DFT results

Within DFT (LDA), WSeTe in P-3m1 (C2/m order with 10% unlike pairs) (remark: doubtful: it includes the strain energy of another functional's geometry) is found to have an E − E(C2/m order, 65% unlike pairs) of 17.80 meV atom⁻¹.